Computed values

tetragonal Ag1 Au3 Zr4 [P4mm, no. 99] | r2SCAN | mean Bader basin volume (Zr): 17.5 Å³ | mean Bader basin volume (Ag): 20.0 Å³ | mean Bader basin volume (Au): 23.1 Å³
tetragonal Ga1 Mn3 Pt4 [I4/mmm, no. 139] | r2SCAN | mean Bader basin volume (Mn): 10.1 Å³ | mean Bader basin volume (Pt): 19.1 Å³ | mean Bader basin volume (Ga): 11.0 Å³
K2SrP2O6 [C2/m] | r2SCAN | mean Bader basin volume (K): 19.5 Å³ | mean Bader basin volume (Sr): 17.0 Å³ | mean Bader basin volume (P): 5.5 Å³ | mean Bader basin volume (O): 17.9 Å³
triclinic strontium metagermanate [P-1, no. 2] | r2SCAN | mean Bader basin volume (Sr): 17.5 Å³ | mean Bader basin volume (Ge): 8.0 Å³ | mean Bader basin volume (O): 16.6 Å³
monoclinic Au3 Cu2 Pd8 [P2/m, no. 10] | r2SCAN | mean Bader basin volume (Pd): 15.9 Å³ | mean Bader basin volume (Cu): 10.9 Å³ | mean Bader basin volume (Au): 17.2 Å³
orthorhombic Lu1 O3 Y1 [Pnma, no. 62] | r2SCAN | mean Bader basin volume (Lu): 11.5 Å³ | mean Bader basin volume (Y): 13.0 Å³ | mean Bader basin volume (O): 14.3 Å³
monoclinic Ca2 N4 Pa1 Pu1 [P2/m, no. 10] | r2SCAN | mean Bader basin volume (Ca): 12.6 Å³ | mean Bader basin volume (Pa): 16.9 Å³ | mean Bader basin volume (Pu): 18.1 Å³ | mean Bader basin volume (N): 15.9 Å³
monoclinic C3 O2 Zr6 [C2/m, no. 12] | r2SCAN | mean Bader basin volume (Zr): 14.2 Å³ | mean Bader basin volume (C): 14.4 Å³ | mean Bader basin volume (O): 11.7 Å³
monoclinic uranyl(VI) iodate [P21/c, no. 14] | r2SCAN | mean Bader basin volume (U): 14.3 Å³ | mean Bader basin volume (I): 17.2 Å³ | mean Bader basin volume (O): 16.1 Å³
tetragonal Al1 Nb5 Sb2 [I4/mcm, no. 140] | r2SCAN | mean Bader basin volume (Nb): 17.0 Å³ | mean Bader basin volume (Al): 14.9 Å³ | mean Bader basin volume (Sb): 23.5 Å³
tetragonal La4 N5 Ta1 [I4, no. 79] | r2SCAN | mean Bader basin volume (La): 20.4 Å³ | mean Bader basin volume (Ta): 11.9 Å³ | mean Bader basin volume (N): 15.0 Å³
triclinic C12H9Cl4N2O2 [P-1, no. 2] | r2SCAN+rVV10 | mean Bader basin volume (C): 8.8 Å³ | mean Bader basin volume (H): 5.0 Å³ | mean Bader basin volume (O): 16.0 Å³ | mean Bader basin volume (N): 14.2 Å³ | mean Bader basin volume (Cl): 27.7 Å³